Compound, Symmetry, Method, Bulk modulus B_0 [GPa]
La4OSn2, I4/mmm, r2SCAN+rVV10, 65
NiPt15Si8, I-4m2, r2SCAN, 224
CaO6TeZr, P312, r2SCAN+rVV10, 108
BaHfN2, P4/nmm, r2SCAN, 112
BeCd3Se4, I-42m, r2SCAN, 58
NaZr4Se8, R-3m, r2SCAN, 25
AlCsSe2, C2/c, r2SCAN+rVV10, 28
La2RhGe3, P6/mmm, r2SCAN, 88